Formula & Case & Theory & Remark & Hole effective mass from the plasma frequency [m_0] & Unscreened plasma frequency [eV] \\
\hline
substitutional Si_(1−x)Be_x (Fd-3m, x = 3.12%, [Be] = 1.5×10²¹ cm⁻³) & periodically repeated neutral dopants, lattice constants fixed at the undoped r2SCAN values, no SOC & HSE06 on r2SCAN geometries & this method missed its lab check & 0.427 & 3.16 \\
GaP (F-43m) with Mg on 6.25% of the Ga sites (1.5×10²¹ cm⁻³) & periodic array of neutral dopants, at the undoped r2SCAN lattice, no spin-orbit coupling & r2SCAN meta-GGA & the same calculation in HSE06 missed its lab check & 0.532 & 2.00 \\